crystal  theory  result
addition reaction WO2Cl2 + HCl → WO(OH)Cl3 in the gas phase  ωB97X-D3(BJ)  Hirshfeld stockholder charge of the first reactant's tungsten atom 0.78 e; second reactant's reacting H–Cl bond length 1.28 Å; Mayer bond order of the reacting H-Cl bond in the second reactant 0.99
oxidative addition reaction W(CO)5 + CH3OH → WH(CH3O)(CO)5 in the gas phase  ωB97X-D3(BJ)  Hirshfeld stockholder charge of the first reactant's tungsten atom 0.13 e; second reactant's reacting O–H bond length 0.96 Å; Mayer bond order of the reacting O-H bond in the second reactant 0.98; O Hirshfeld charge (reactant 2) -0.26 e
the gas-phase oxidative addition WCp2 + HCl → WHCp2Cl  ωB97X-D3(BJ)  Hirshfeld stockholder charge of the first reactant's tungsten atom 0.20 e; second reactant's reacting Cl–H bond length 1.28 Å; Mayer bond order of the reacting Cl-H bond in the second reactant 0.99; Cl Hirshfeld charge (reactant 2) -0.13 e
addition reaction WO2Cl2 + CH3OH → WO(CH3O)(OH)Cl2 in the gas phase  ωB97X-D3(BJ)  Hirshfeld stockholder charge of the first reactant's tungsten atom 0.78 e; second reactant's reacting H–O bond length 0.96 Å; Mayer bond order of the reacting H-O bond in the second reactant 0.98
addition reaction WOCl4 + NH3 → W(NH2)(OH)Cl4 in the gas phase  ωB97X-D3(BJ)  Hirshfeld stockholder charge of the first reactant's tungsten atom 0.69 e; second reactant's reacting H–N bond length 1.01 Å; Mayer bond order of the reacting H-N bond in the second reactant 1.00
the gas-phase addition WO2Cl2 + BH3 → WH(O)(BH2O)Cl2  ωB97X-D3(BJ)  Hirshfeld stockholder charge of the first reactant's tungsten atom 0.78 e; second reactant's reacting B–H bond length 1.20 Å; Mayer bond order of the reacting B-H bond in the second reactant 0.98; B Hirshfeld charge (reactant 2) 0.18 e